Computed values

RPBE on r2SCAN+rVV10 geometries run on short-circuited W(110)/wurtzite Al0.67Sc0.33N(0001)/W(110) capacitor, 8 cation planes thick, ordered alloy with zigzag chains of the rarer cation, bcc W strained to fit the film, abrupt single-domain model, with 1/3 N added for each outermost cation at its top interface, polarized away from the top interface (remark: not checked against measurements) finished: change in conduction band offset at the top electrode relative to the stoichiometric interface = 0.23 eV
HSE06 ΔSCF on r2SCAN+rVV10 geometries run on α-cristobalite SiO2(101) slab with single (Q3) silanols at a coverage of 4.9 nm⁻², O atom (in C9H24N3O3Zr; bonded to O and C; accepting 2 H bonds from O) of the adsorbed product of the step O-Zr(NEtMe)3* + O3 → O-Zr(NEtMe)2(NMeCHMe-OOOH)* (earlier: Zr(NEtMe)4 binds at O-H and loses NEtMe as HNEtMe), at a coverage of 0.61/nm² (remark: not checked against measurements; the product may have lower forms; less sure, as electrons probably drifted into a level that the hole pulls down) finished: O 1s binding energy minus that of O bonded to O in gaseous O3 = -3.14 eV